{"formula": "Zn2Au2Ba3As4", "sg": "P-3m1", "case": "cobalt at the gold position (Co_Au), 1 in 6", "xc": "r²SCAN", "ΔE_sub [eV]": 1.17}
{"formula": "Ag2NiCo5", "sg": "Cm", "case": "indium at the silver position (In_Ag) (next to 2 Ag and 11 Co), 1 in 6", "xc": "HSE", "remark": "doubtful: it includes the strain energy of another functional's geometry", "ΔE_sub [eV]": -0.87}
{"formula": "Cd4Mg2S3Se3", "sg": "P2/m", "case": "tellurium at the selenium position (Te_Se) (next to 2 Cd and 4 Mg), 1 in 6", "xc": "r²SCAN", "ΔE_sub [eV]": 1.17}
{"formula": "2H-SiC", "case": "zinc at the silicon position (Zn_Si), 1 in 18", "xc": "GGA-PBEsol", "ΔE_sub [eV]": 4.38}
{"formula": "V6GeSb", "sg": "Pm-3", "case": "phosphorus at the antimony position (P_Sb), 1 in 4", "xc": "r²SCAN+SOC", "ΔE_sub [eV]": -1.83}
{"formula": "YP5", "sg": "P2_1/m", "case": "strontium at the yttrium position (Sr_Y), 1 in 6", "xc": "N12", "ΔE_sub [eV]": 1.31}
{"formula": "BiIn", "sg": "P-6m2", "case": "mercury at the indium position (Hg_In), 1 in 18", "xc": "MACE-MPA-0 (machine-learned potential)", "ΔE_sub [eV]": 0.01}
{"formula": "Ti2CoCu3Al2", "sg": "Pm", "case": "Zn substituting for Al (5-fold site), 1 in 8", "xc": "r²SCAN", "ΔE_sub [eV]": 0.61}